Computed values

1. •Ge≡Ge3 defect near the GeO2/Ge(001) interface, 0.9 Å into the Ge from interface 1, total charge 0, reaction: Ge-H → bare Ge + H on a nearby anion: HSE06 + transition-state theory with a kT/h prefactor (remark: one path at one site in one model; not checked against measurements) log10 of the zero-point-corrected forward rate per second (at 125 °C) 5.7, log10 of the zero-point-corrected forward rate per second (at 400 °C) 8.9
2. SiO2/Si(001) interface with a nearby oxygen vacancy, 5.9 Å into the amorphous SiO2 from interface 1, total charge +1, reaction: Si-H-Si → Si-Si + H on a nearby anion: HSE06 + transition-state theory with a kT/h prefactor (remark: one path at one site in one model; not checked against measurements) log10 of the zero-point-corrected forward rate per second (at 125 °C) -13.7, log10 of the zero-point-corrected forward rate per second (at 400 °C) -2.6, log10 of the zero-point-corrected reverse rate per second (at 125 °C) -7.9, log10 of the zero-point-corrected reverse rate per second (at 400 °C) 0.8